DFT results

B2 VRu (Pm-3m) / vdW-DF-cx (remark: doubtful: it includes the strain energy of another functional's geometry) / ΔHf -0.23 eV/atom
Ta-V-Ir compound TaVIr2 (#123), 1/1 SL / vdW-DF-C09 (remark: doubtful: it includes the strain energy of another functional's geometry) / ΔHf -0.57 eV/atom